{"formula": "(101) triuranium silicide surface", "sg": "#140", "case": "9.7 Å slab", "xc": "HSE03", "calculated band gap [eV]": 0.00, "experiment": "bulk U3Si (I4/mcm): band gap 0 eV (metallic, no gap)"}
{"formula": "(010) Ru₂CoNiGe₄ surface", "sg": "#8", "case": "7.5 Å slab", "xc": "HSE06", "calculated band gap [eV]": 0.00}
{"formula": "LaY₃Hf₃ZrO₁₄", "sg": "#166", "xc": "HSE06", "calculated band gap [eV]": 5.08}
{"formula": "HfSbSe4", "sg": "C2/m", "xc": "HSE06+D3(BJ)", "calculated band gap [eV]": 0.00}
{"formula": "Sc₆GeTe₅", "sg": "#12", "xc": "HSE06", "calculated band gap [eV]": 0.00}
{"formula": "(110) Heusler ScPd₂Ga surface", "case": "11.1 Å slab", "xc": "HSE06", "calculated band gap [eV]": 0.00}
{"formula": "(112̄0) ordered Sc₀.₅In₀.₅N surface", "sg": "#156", "case": "3.6 Å slab", "xc": "r2SCAN", "calculated band gap [eV]": 1.62}
{"formula": "ZrTi₂TaN", "sg": "#123", "xc": "HSE06", "calculated band gap [eV]": 0.00}